Simulation summary

crystal  space group  case  functional  remark  static dielectric constant κ
cesium actinium selenide (CsAcSe₂)  P6₃/mmc  -  PBEsol  -  11.7
LiTiIrSn  F-43m  -  PBEsol  doubtful  31.8
RbGeH₂  C2  -  PBEsol  -  6.0
sodium bismuth hafnium oxide (NaBiHf₂O₆)  R3  +3% uniaxial strain along [11-20], other dimensions held  PBEsol  -  35.8
SrCu₂SiS₄  I4̄2m  -  r2SCAN  -  10.1
AlGa₂PAs₂  I4̄m2  +3% uniaxial strain along [100]  r2SCAN+D4  -  11.8
CaAuF5  P-1  -  PBEsol  -  6.1
magnesium zinc yttrium oxide (MgZnY₄O₈)  F4̄3m  -  PBEsol  -  15.5
BaHN  I4mm  -  r2SCAN  -  18.0
CdMgSTe  Pmm2  -  r2SCAN  -  8.5
Ag₂ZnSiSe₃S  Pmn2₁  -  r2SCAN  -  9.3
beryllium magnesium zinc telluride (BeMg₂Zn₂Te₅)  R3m  +2.4% uniaxial strain along [1-100], other dimensions held  PBEsol  -  10.0